DFT results

- SnSiO4 [C2], +3% uniaxial strain along [001], other dimensions held: HSE06@PBE calculated E_g 4.76 eV
- GaTlSeTe [Pm, no. 6]: PBE0@PBE calculated E_g 1.31 eV
- PbSn2Si5 [Cmm2, no. 35], -1% biaxial strain in the (001) plane: PBEsol calculated E_g 0.00 eV
- GaAlIn2O6 [R3, no. 146], +2.4% biaxial strain in the (0001) plane: HSE06@PBE calculated E_g 3.03 eV